{"compound": "orthorhombic GePtSe(021) slab", "space_group": "Pca21, orthorhombic", "system": "terminated by Se over Pt, a half-occupied layer of Ge, Se, Pt, 2 Ge and Se, from the bulk band edges", "method": "HSE06", "IP [eV]": 5.54}
{"compound": "triclinic Ge7Si25(-212) slab", "space_group": "P1, triclinic", "system": "terminated by Ge5Si11 over Ge2Si14, from the bulk band edges", "method": "HSE06", "IP [eV]": 5.28}
{"compound": "chalcopyrite As2SiZn(101) slab", "system": "terminated by a half-occupied layer of As over Zn, from the bulk band edges", "method": "r2SCAN", "IP [eV]": 4.84}
{"compound": "tetragonal BaCoLa2S5(001) slab", "space_group": "I4/mcm, tetragonal", "system": "terminated by a half-occupied layer of S over La2S, from the bulk band edges", "method": "r2SCAN", "IP [eV]": 5.92}
{"compound": "monoclinic BaBi2O4(201) slab", "space_group": "C2/m, monoclinic", "system": "terminated by Bi over O, from the bulk band edges", "method": "HSE06", "IP [eV]": 5.02}
{"compound": "triclinic BaBi6O20P4(1-10) slab", "space_group": "P-1, triclinic", "system": "terminated by Bi over O, from the bulk band edges", "method": "r2SCAN", "IP [eV]": 6.54}
{"compound": "triclinic Ag2Mo2O7(1-11) slab", "system": "terminated by O over Ag, from the bulk band edges", "method": "r2SCAN", "IP [eV]": 6.17}
{"compound": "monoclinic Ca2MgO7Si2(100) slab", "space_group": "P21/c, monoclinic", "system": "terminated by a half-occupied layer of O over Ca, from the bulk band edges", "method": "HSE06", "IP [eV]": 7.26}
{"compound": "Zn3Ta2O8", "space_group": "C2/c", "system": "(110) surface, ending in 2 O over Zn, from the bulk band edges", "method": "r2SCAN", "IP [eV]": 7.66}
{"compound": "rhombohedral LiO6SbSr3(11-20) slab", "space_group": "R-3c, rhombohedral", "system": "terminated by 2 Sr over 2 O, from the bulk band edges", "method": "HSE06", "IP [eV]": 4.60}
{"compound": "triclinic CuF6Ti(010) slab", "space_group": "P-1, triclinic", "system": "terminated by F over 2 F, from the bulk band edges", "method": "HSE06", "IP [eV]": 10.12}
{"compound": "orthorhombic PRhS(001) slab", "space_group": "Pca21, orthorhombic", "system": "terminated by P over Rh, from the bulk band edges", "method": "HSE06", "IP [eV]": 6.68}